Computed values

[PET-OMat-S (machine-learned potential)] orthorhombic MnFe2Ni2Ir7 in Cmm2: volume = 13.3 Å³ per atom